theta-aluminum oxide, Cl-vacancy pair (Cl_O–v_O), ground-state configuration along the migration path by GGA-PBEsol (remark: a rival form or path lies close; not checked against measurements) → ΔV_rel (q = +1, EF = EV) 6.2 Å³, relaxation volume in charge state +1 with the Fermi level at the conduction band minimum 13.4 Å³
diamond cubic Si (Fd-3m), Au on Si's site next to interstitial H, in its lowest form at each charge by DD-r2SCAN → ΔV_rel (q = -1, EF = EV) 5.0 Å³, relaxation volume in charge state -1 with the Fermi level at the conduction band minimum 7.7 Å³, (dE_f/dε_∥)_min over orientations, (001) biaxial strain, tension positive, q = -1, EF = E_VBM -66 meV/%, maximum dE_f/dε over defect orientations for biaxial tensile strain in the (001) plane, q = -1, EF at the VBM -25 meV/%, minimum ∂E_form/∂ε over orientations, uniaxial tension along [110] with lateral relaxation, charge state -1, Fermi level at Ev -80 meV/%, max. dE_f/dε over orientations (uniaxial stress ∥ [110], tensile ε > 0, q = -1, EF = E_VBM) 18 meV/%
rhombohedral LaAlO3 (R-3c), interstitial F, in the lowest form on its migration path by r²SCAN (remark: rough, as the host's stress is far from linear; depends on the cell's size; a rival form or path lies close; not checked against measurements) → ΔV_rel (q = +1, EF = EV) 13.8 Å³, relaxation volume in charge state +1 with the Fermi level at the conduction band minimum 12.8 Å³
A-lanthana, Al-Hf pair (Al_La–Hf_La), lowest-energy structure taken separately for each charge by r²SCAN (remark: not checked against measurements) → ΔV_rel (q = -1, EF = EV) -7.8 Å³, relaxation volume in charge state -1 with the Fermi level at the conduction band minimum -8.1 Å³, formation energy shift per percent of tensile biaxial (001) strain, q = -1, at EF = EV 189 meV/%, minimum ∂E_form/∂ε over orientations, uniaxial tension along [100] with lateral relaxation, charge state -1, Fermi level at Ev -32 meV/%, max. dE_f/dε over orientations (uniaxial stress ∥ [100], tensile ε > 0, q = -1, EF = E_VBM) 70 meV/%
baddeleyite-type hafnia, Al-Cu pair (Al_Hf–Cuᵢ), lowest-energy structure taken separately for each charge by r²SCAN (remark: not checked against measurements) → ΔV_rel (q = +1, EF = EV) 0.7 Å³, relaxation volume in charge state +1 with the Fermi level at the conduction band minimum 1.6 Å³
cubic Y2O3 (Ia-3), vanadium (V, which isn't a vacancy) on Y's site, in its lowest form at each charge by r²SCAN (remark: not checked against measurements) → ΔV_rel (q = -1, EF = EV) -5.4 Å³, relaxation volume in charge state -1 with the Fermi level at the conduction band minimum -9.8 Å³
hexagonal MoC (molybdenum monocarbide) (P-6m2, no. 187), F in an interstitial position (Fᵢ), alternative low-energy site, F kicks out a host C atom and occupies its site, coordinated by 6 Mo and 3 C, 0.43 Å from the nearest ideal C position, with host C displaced off-lattice by r²SCAN (remark: rough, from a coarse k-mesh) → relaxation volume 7.6 Å³
rutile SnO2 (P42/mnm), In on Sn's site next to Nb on Sn's site, in its lowest form at each charge by HSE (remark: not checked against measurements) → relaxation volume ΔV_rel of the 0 charge state 1.9 Å³, biaxial strain coefficient of the formation energy, (001) plane, tensile strain positive, charge state q = 0 -39 meV/%, slope of defect formation energy vs. axial tensile strain, uniaxial stress in the [100] direction, q = 0 -8 meV/%
CuAu-I ordered InGaAs2 (P-4m2), Os on Ga's site, an ordered alloy, in its lowest form at each charge by DD-r2SCAN (remark: not checked against measurements) → ΔV_rel (q = +1, EF = EV) -1.7 Å³, relaxation volume in charge state +1 with the Fermi level at the conduction band minimum 14.2 Å³, formation energy shift per percent of tensile biaxial (001) strain, q = +1, at EF = EV -22 meV/%, change in formation energy per unit tensile strain under uniaxial stress along [100] of the tetragonal cell, charge state +1, Fermi level at the valence band maximum -11 meV/%
quartz-type germania, F-F pair (F_O–F_O), lowest-energy structure taken separately for each charge by DD-r2SCAN (remark: not checked against measurements) → relaxation volume ΔV_rel of the 0 charge state 6.6 Å³, biaxial strain coefficient of the formation energy, (001) plane, tensile strain positive, charge state q = 0 -48 meV/%, strain derivative of the defect formation energy for uniaxial stress along [100] (tensile strain positive), charge state 0, minimum over defect orientations -29 meV/%, strain derivative of the defect formation energy for uniaxial stress along [100] (tensile strain positive), charge state 0, maximum over defect orientations -1 meV/%
beta-silicon nitride, B-Ti pair (B_Si–Ti_Si), lowest-energy structure taken separately for each charge by DD-r2SCAN (remark: the pair may not be bound; not checked against measurements) → ΔV_rel (q = -2, EF = EV) 3.0 Å³, relaxation volume in charge state -2 with the Fermi level at the conduction band minimum -1.5 Å³
4H-silicon carbide, F-Ti pair (F_C–Ti_Si), lowest-energy structure taken separately for each charge by r²SCAN (remark: not checked against measurements) → relaxation volume ΔV_rel of the 0 charge state 9.9 Å³, biaxial strain coefficient of the formation energy, (001) plane, tensile strain positive, charge state q = 0 -21 meV/%, strain derivative of the defect formation energy for uniaxial stress along [100] (tensile strain positive), charge state 0, minimum over defect orientations -24 meV/%, strain derivative of the defect formation energy for uniaxial stress along [100] (tensile strain positive), charge state 0, maximum over defect orientations -1 meV/%
cubic scandia (Ia-3, no. 206), Zr-H pair (Zr_Sc–Hᵢ), lowest-energy structure taken separately for each charge by DD-r2SCAN (remark: not checked against measurements) → relaxation volume ΔV_rel of the 0 charge state 4.0 Å³, (dE_f/dε_∥)_min over orientations, (001) biaxial strain, tension positive, q = 0 -60 meV/%, maximum dE_f/dε over defect orientations for biaxial tensile strain in the (001) plane, charge state 0 -47 meV/%, strain derivative of the defect formation energy for uniaxial stress along [110] (tensile strain positive), charge state 0, minimum over defect orientations -41 meV/%, strain derivative of the defect formation energy for uniaxial stress along [110] (tensile strain positive), charge state 0, maximum over defect orientations -6 meV/%
cubic boron arsenide (F-43m, no. 216), C-Si pair (C_As–Si_B), lowest-energy structure taken separately for each charge by HSE (remark: not checked against measurements) → relaxation volume ΔV_rel of the 0 charge state -4.9 Å³, biaxial strain coefficient of the formation energy, (001) plane, tensile strain positive, charge state q = 0 68 meV/%, strain derivative of the defect formation energy for uniaxial stress along [110] (tensile strain positive), charge state 0, minimum over defect orientations 28 meV/%, strain derivative of the defect formation energy for uniaxial stress along [110] (tensile strain positive), charge state 0, maximum over defect orientations 39 meV/%
w-aluminum nitride, Ca-H pair (Ca_Al–Hᵢ), lowest-energy structure taken separately for each charge by DD-r2SCAN (remark: the pair may not be bound; not checked against measurements) → ΔV_rel (q = -2, EF = EV) 16.5 Å³, relaxation volume in charge state -2 with the Fermi level at the conduction band minimum 2.5 Å³, formation energy shift per percent of tensile biaxial (001) strain, q = -2, at EF = EV -575 meV/%, minimum ∂E_form/∂ε over orientations, uniaxial tension along [100] with lateral relaxation, charge state -2, Fermi level at Ev -216 meV/%, max. dE_f/dε over orientations (uniaxial stress ∥ [100], tensile ε > 0, q = -2, EF = E_VBM) -199 meV/%
tetragonal ZrSiO₄ (zirconium silicate) (I4₁/amd, no. 141), Pt in an interstitial position (Ptᵢ), ground-state configuration along the migration path by r²SCAN (remark: a rival form or path lies close; not checked against measurements) → relaxation volume ΔV_rel of the 0 charge state 11.9 Å³